DFT results

HfMoZr4N6 [Pm], [001] axis strained uniaxially by +1.2% by HSE06 => calculated band gap 0.00 eV